Simulation summary

| Formula | System | Theory | Remark | Adsorption energy for molecular (undissociated) adsorption, negative if favorable [eV] |
|---|---|---|---|---|
| bare (110) face of molybdenum | Mo(CO)6 adsorbed on a full inhibitor layer of pyrrole (bound by pyrrole → C4H4N* + ½ H2; 4.6 per nm²), surface cell area 1.54 nm² | r2SCAN+rVV10 | not checked against measurements | -0.60 |